{"compound": "Mg2Al", "space_group": "Cmcm", "method": "DFT (r2SCAN)", "absorption of a small sphere in water (400 to 700 nm) [μm²/μm³]": 4.9, "absorption of a small sphere in water (700 to 1350 nm) [μm²/μm³]": 1.3}
{"compound": "IrPt2Sb6", "space_group": "P-31m", "method": "DFT (r2SCAN)", "absorption of a small sphere in water (400 to 700 nm) [μm²/μm³]": 7.7, "absorption of a small sphere in water (700 to 1350 nm) [μm²/μm³]": 2.8}
{"compound": "BaCo2AsP", "space_group": "I4mm", "method": "DFT (r2SCAN)", "absorption of a small sphere in water (400 to 700 nm) [μm²/μm³]": 21, "absorption of a small sphere in water (700 to 1350 nm) [μm²/μm³]": 11}
{"compound": "Rh5PdZn6", "space_group": "Cmmm", "method": "DFT (r2SCAN)", "absorption of a small sphere in water (400 to 700 nm) [μm²/μm³]": 19, "absorption of a small sphere in water (700 to 1350 nm) [μm²/μm³]": 7.5}
{"compound": "Ag5Au2Bi", "space_group": "Immm", "method": "DFT (r2SCAN)", "absorption of a small sphere in water (400 to 700 nm) [μm²/μm³]": 21, "absorption of a small sphere in water (700 to 1350 nm) [μm²/μm³]": 3.0}
{"compound": "Er2Ni2Sn", "space_group": "P4/mbm", "method": "DFT (r2SCAN)", "absorption of a small sphere in water (400 to 700 nm) [μm²/μm³]": 17, "absorption of a small sphere in water (700 to 1350 nm) [μm²/μm³]": 5.2}
{"compound": "Ni2AsSe3", "space_group": "P-3m1", "method": "r²SCAN+rVV10", "absorption of a small sphere in water (400 to 700 nm) [μm²/μm³]": 16, "absorption of a small sphere in water (700 to 1350 nm) [μm²/μm³]": 4.2}
{"compound": "Ti2P", "space_group": "I4/mmm", "method": "DFT (r2SCAN)", "absorption of a small sphere in water (400 to 700 nm) [μm²/μm³]": 18, "absorption of a small sphere in water (700 to 1350 nm) [μm²/μm³]": 4.6}
{"compound": "MgPdPt", "space_group": "Pm", "method": "DFT (r2SCAN)", "absorption of a small sphere in water (400 to 700 nm) [μm²/μm³]": 21, "absorption of a small sphere in water (700 to 1350 nm) [μm²/μm³]": 4.2}
{"compound": "Zr2Nb", "space_group": "P4/nmm", "method": "DFT (r2SCAN)", "absorption of a small sphere in water (400 to 700 nm) [μm²/μm³]": 16, "absorption of a small sphere in water (700 to 1350 nm) [μm²/μm³]": 4.1}
{"compound": "Ba3Fe2AlO9", "space_group": "P-3m1", "method": "r²SCAN+U", "absorption of a small sphere in water (400 to 700 nm) [μm²/μm³]": 18, "absorption of a small sphere in water (700 to 1350 nm) [μm²/μm³]": 15}
{"compound": "HfNiRhZn", "space_group": "I-4m2", "method": "DFT (r2SCAN)", "absorption of a small sphere in water (400 to 700 nm) [μm²/μm³]": 15, "absorption of a small sphere in water (700 to 1350 nm) [μm²/μm³]": 4.6}